Simulation summary

| compound | space group | system | theory | result |
|---|---|---|---|---|
| L21 VMn2Si | - | - | DFT-PBEsol | lattice constant a 5.600 Å; density 7.146 g/cm³; mean distance to the nearest neighbour 2.425 Å; shortest distance between two atoms 2.425 Å |
| tin monoxide (SnO) | - | atomically thin sheet | DFT-PBEsol | lattice constant a 3.780 Å; height between the outermost atoms 2.351 Å |
| ordered Ta0.5Nb0.5P | Pmm2 | - | DFT-PBEsol | lattice constant a 3.284 Å; lattice constant b 3.323 Å; lattice constant c 5.689 Å |
| Si3C | P3m1 | - | DFT-PBE | lattice constant a 3.409 Å; lattice constant c 5.905 Å |